Simulation summary

| compound | space group | case | functional | result |
|---|---|---|---|---|
| Mg4Sc3Ag | P4/mmm | (110) surface plane, 9.8 Å thick film | r²SCAN | work function 3.82 eV |
| MnV2ZrO6 | R3 | Ni-on-vanadium substitution (site 1 of 2), 1-in-8 replacement | HSE06 | computed widest gap near the Fermi level 1.727 eV; computed gap between filled and empty levels 0.000 eV; net spin moment of the cell 5 μB; largest spin moment on one atom 4.546 μB |